Simulation summary

When LaYCN2O2 (No. 156) is calculated with HSE, the theoretical E_g (direct) is 5.145 eV. When LaSc5O9 (No. 8) (-2.4% axial strain along [010] at fixed cross-section) is calculated with HSE, the theoretical E_g (direct) is 4.886 eV. When LiAlSi (No. 216) is calculated with B3LYP, the theoretical E_g (direct) is 2.839 eV. We ran r2SCANh on HgZn5S3Se3 (No. 156) and found that its theoretical E_g (direct) is 1.863 eV. When Na2LuScSeS3 (Pm) is calculated with PBE0, the theoretical E_g (direct) is 3.416 eV. When AlB2P2Sb (No. 156) (constrained to the GaB2P2Sb lattice) is calculated with BEEF-vdW, the theoretical E_g (direct) is 0.492 eV. We ran WC on In3AlP2As2 (R3m) and found that its theoretical E_g (direct) is 0.464 eV. We ran HSE06+D3(BJ) on TiPtS3Se (No. 156) (biaxial ε_∥ = -0.8%, (0001) plane) and found that its theoretical E_g (direct) is 0.869 eV.